Computed values

## amorphous ZrO₂ sandwiched between two Pt(111) electrodes, Zr atom (bonded to 4 O at 1.93 to 2.14 Å and 2 Pt at 2.78 to 2.93 Å; 2.3 Å into the amorphous ZrO2 from the electrode's outer plane) in a stack
LAK ΔSCF on r2SCAN geometries results
remark: atoms' shifts narrowly missed their lab check; one small model of the interface; the oxide's binding energies are probably too high
Zr 3d binding-energy shift from gaseous ZrF₄ (Fermi-level reference for the solid, vacuum-level reference for the gas): -10.33 eV